| formula | space group | functional | mean atomic volume [Å³ per atom] |
|---|---|---|---|
| Ni$_{2}$CuC$_{2}$ | P$\bar{3}$m1, No. 164 | r²SCAN | 9.4 |